Simulation summary

1. diamond cubic Si (space group Fd-3m, #227), substitutional Sn impurity neighboring a substitutional Se impurity, charge +1, spin 1/2, about C3v symmetry, nucleus: Se with 3 Si at 2.51 Å and 1 Sn at 2.71 Å, part of the defect, 2.51 Å from the atom with the most spin: hybrid DFT (HSE06) (remark: probably depends on the cell's size; the isotropic part lacks core polarization; in a test radical the isotropic part was over 25% off the all-electron value) selenium-77 hyperfine interaction tensor eigenvalue closest to zero 1655 MHz, intermediate-magnitude principal value of the ⁷⁷Se hyperfine tensor 1655 MHz, principal ⁷⁷Se hyperfine coupling constant (largest in magnitude) 1678 MHz